OH-terminated amorphous HfO$_2$ (6.7 OH nm⁻²), surface Hf atom (bonded to 5 O, and to O of the adsorbate; 2.9 Å below the adsorbate-free surface's top heavy atom) beside intact adsorbed Ti(OMe)4, coverage 0.84 per nm² / r2SCAN ΔSCF on r2SCAN+rVV10 geometries (remark: its lab check passed, but had no case like this; one small patch, and a learned potential made the glass; its calibration, in a metal, may not carry over; a bond of the surface opens; less sure for a transition metal in a compound) / core-level Hf 4f7/2 binding energy (from the vacuum level of the adsorbate-free surface, calibrated to one measured line) 20.82 eV